Al4CoNi15 [#123]; DFT (r2SCAN); magnetic polarization J: 0.43 T; P(EF): -61 %
η-CCo6Mo6; DFT (r2SCAN); magnetic polarization J: 0.69 T; P(EF): -42 %
Na2CuHgF6 [P21/c]; DFT (r2SCAN); magnetic polarization J: 0.087 T
BeKS3Ti [#63]; DFT (r2SCAN); magnetic polarization J: 0.096 T; P(EF): 100 %
Am3CeCr4O12 [#6]; r2SCAN+U; magnetic polarization J: 0.96 T; P(EF): 100 %
Ce3NiGe2 [Pnma]; DFT (r2SCAN); magnetic polarization J: 0.31 T; P(EF): 89 %
BaNbO8V2 [#164]; r2SCAN+U; magnetic polarization J: 0.060 T; P(EF): 100 %
FeNi14Rh [#38]; DFT (r2SCAN); magnetic polarization J: 0.94 T; P(EF): -72 %
CoNi4Ta [#216]; DFT (r2SCAN); magnetic polarization J: 0.35 T; P(EF): -14 %
AlFeGd3S7 [#173]; DFT (r2SCAN); magnetic polarization J: 0.33 T
FeHfZn2 [#63]; DFT (r2SCAN); magnetic polarization J: 0.37 T; P(EF): 5 %
F7Mn6O5 [#1]; r2SCAN+U; magnetic polarization J: 1.45 T; P(EF): 100 %